First-principles data

[HSE06 hybrid DFT] HfO2 (space group Pca21), Ta on Hf's site, net spin 1 μB at charge 0 and 2 μB at charge -1 (remark: such barriers missed their lab check, and real ones can be far lower): Marcus-theory energy barrier to electron capture, initial charge 0 = 0.00 eV